Simulation summary

According to DFT-PBEsol, the (11-20) surface of Ga4AlP5 in R3m (5.8 Å film) has an ionization potential of 5.46 eV.